Simulation summary

HoTe3 in Cmcm, no. 63, valence-band holes by r2SCAN+SOC (remark: The undoped crystal's own electrons and holes change the coefficient by 10 μV/K or more up to 10²¹ per cm³ at 300 K, up to 10²¹ at 600 K and up to 10²¹ at 900 K, and the second set's often at heavier doping and lower temperature too. Those values, of which some even have their sign reversed, hang on the overlap, and on giving electrons and holes the same relaxation time. r2SCAN can close a real gap) → Seebeck coefficient at 600 K (doping 1e+18 per cm³) -6 μV/K, Seebeck coefficient at 600 K (doping 1e+19 per cm³) -6 μV/K, Seebeck coefficient at 600 K (doping 1e+20 per cm³) -6 μV/K, Seebeck coefficient at 600 K (doping 1e+21 per cm³) -8 μV/K